DFT results

Formula & Case & Method & Effective coordination number of Lu & Mean bond length of Lu [Å] & Effective coordination number of Zr & Mean bond length of Zr [Å] & Effective coordination number of O & Mean bond length of O [Å] \\
\hline
Lu-doped polar orthorhombic ZrO$_2$ (Pca2₁) with Lu on 6.25% of cation sites and charge-compensating vacancies on 1.56% of O sites & polar-phase (111) in-plane lattice, ε$_∥$ = +2%, this phase in its lowest-energy epitaxial orientation, single quasirandom Zr$_{30}$Lu$_2$O$_{63}$ supercell & r²SCAN+rVV10 & 6.3 & 2.232 & 6.5 & 2.151 & 3.3 & 2.155 \\